Simulation summary

alpha-CuInSe2(110) slab, 6.2-Å-thick slab; PBEsol+D3(BJ) (remark: doubtful: it includes the strain energy of another functional's geometry); surface formation energy 0.62 J m-2
WMoSeTe3 (P-3m1), Bi dopant on a Te site (Bi_Te) (site 2 of 3), 1 of 18 replaced; rev-vdW-DF2; unit-cell parameter a 3.472 Å; unit-cell edge length c 27.74 Å; mean distance between the dopant and its 3 nearest neighbours 2.884 Å; atomic volume change ΔΩ/Ω_0 -0.025 %
Sn3Ge (P3m1); PET-OMat-S (machine-learned potential); formation energy from the elements 0.04 eV per atom
RuIr2NiAl4 (Pmmm); PBEsol; average DOS within approximately ±0.4 eV of the Fermi level 0.250 states/eV per atom; G_VRH 122.4 GPa; isotropic Young's modulus in the Voigt–Reuss–Hill (VRH) scheme 310.0 GPa; highest Γ-point phonon frequency of the simulation cell 447.9 1/cm; Poisson's ratio from the Hill-averaged bulk and shear moduli 0.266; polycrystalline longitudinal sound velocity 6.055 km s⁻¹
AgInSn(010) slab (Cm), 10.6-Å-thick slab; PBEsol; work function φ 3.95 eV
Y2TaNbO8 (P2); LAK; theoretical E_g 4.14 eV
CoAg2Cu(010) slab (C2/m), 5.4-Å-thick slab; PBEsol; ⟨d_NN⟩ 2.465 Å; distance between the top and bottom atomic planes of the slab 4.125 Å; minimum interatomic distance 2.173 Å
MnBi2Se2Te2 (R-3m), ultrathin sheet, 1 monolayer; PBE+D3(BJ); electron affinity χ 4.55 eV
WMoS3Te (P3m1), As substituting for Te (next to 3 Mo), 16.7% As; LDA; theoretical energy gap between occupied and unoccupied states 0.000 eV
quartz (SiO2) (P3_221), (0001)-oriented surface, 9.1-Å-thick slab; HSE06@PBE; theoretical E_g 5.54 eV; vs measured: bulk SiO2 (quartz, P3121): band gap 9.0 eV (approximate)
Re(0001) slab (P6_3/mmc), 4.5-Å-thick slab; r2SCAN; work function φ 4.76 eV; vs measured: Re (hcp, P63/mmc): work function 5.5 eV ((0001) face, highest reported value)
orthorhombic NiGe(010) slab, 3.4-Å-thick slab; LDA; average DOS within approximately ±0.4 eV of the Fermi level 0.667 states/eV per atom
wurtzite AlN (P63mc); PBE0@PBE; theoretical E_g^dir 6.181 eV; vs measured: band gap 6.2 eV (2H, direct)
Ba3HfPb2O9 (P4/mmm), neutral O vacancy (site 2 of 4), 30-atom cell, from the pure elements; PBE; E_form 2.62 eV
La2Cu2In (P4/mbm), (101) surface, 7.1 Å film; PET-OMat-S (machine-learned potential); surface formation energy 0.90 J m-2
CsCuO (Cmcm); PBEsol; theoretical E_g 1.09 eV
Nb2WMo(010) slab (Cmmm), 9.1-Å-thick slab; WC (remark: doubtful: it includes the strain energy of another functional's geometry); surface formation energy 2.79 J m-2
Hg2Zn3S5, (11-20)-oriented slab, approximately 8 Å thick, indexed in the ordered unit cell, with Se on the outermost S sites; LDA; electron affinity χ 4.37 eV
HfZrO4(100) slab (Cmmm), 3.4-Å-thick slab; AM05; work function φ 5.48 eV
HfS2(110) slab (I-42d), 7.8-Å-thick slab; PBE (remark: doubtful: the cells may differ in a second way, such as a distortion that only some of them made, so their differences needn't come from the stated change); ionization potential 6.65 eV
MgCdAl4S8 (F-43m); WC; theoretical E_g 2.47 eV
InAl7N4P4 (Cm); r2SCAN; formation energy from the elements -0.85 eV per atom
CaZn2Sb2, (10-11)-oriented slab, thickness of about 14 Å, with substitution of the outermost Zn by Sn; PBE+D3(BJ); electron affinity χ 3.32 eV
MnIn2O4 (I4_1/amd), Br dopant on an O site (Br_O), 1 of 16 replaced; r2SCAN (remark: doubtful); total magnetic moment per cell 0.031 μB; maximum local spin moment 4.140 μB